The initial uptake of tricarbonyl(1,3-cyclohexadiene)ruthenium after the inhibitor butylphosphonic acid (100 Pa; a layer with a one-molecule gap in each cell wherever it stays, which leaves SiOCH with none) on bare Ru(0001) versus methylated amorphous SiO2 (a model of SiOCH), with 2.8 Si-CH3 and 1.4 OH per nm² (partial pressure of the precursor: 10 Pa) was studied in transition-state theory on optB88-vdW//r²SCAN+rVV10 (no better than guessing on published processes) (remark: r2SCAN+rVV10 missed its lab check on sticking probabilities; first steps on ideal surfaces, not a film's selectivity; one patch of a glass that a learned potential made; the limits are for a further step that takes 1 s or no time; the slab may have a lower form; this approach missed its lab check on selectivity; uptake on Ru(0001) is rough), where its lower limit of log10 of the uptake rate on Ru(0001) over that on SiOCH (150 °C) equals -18.8, its lower limit of log10 of the uptake rate on Ru(0001) over that on SiOCH (250 °C) equals -15.4, its upper limit of log10 of the uptake rate on Ru(0001) over that on SiOCH (150 °C) equals -17.2 and its upper limit of log10 of the uptake rate on Ru(0001) over that on SiOCH (250 °C) equals -13.5.